First-principles data

hexagonal gallium mononitride in P6_3mc, Y_Ga at an a-type edge threading dislocation, Burgers vector 1/3⟨11-20⟩, line along [0001], glide plane (1-100), core structure: 8 ring, one defect per 10.4 Å of line / DFT-r2SCAN / nearest-neighbor distance of Y in bulk, q = 0: 2.18 angstrom / Löwdin atomic charge on Y in the bulk (q = 0): 1.07 e / bulk defect relaxation volume (q = 0): 11.4 Å3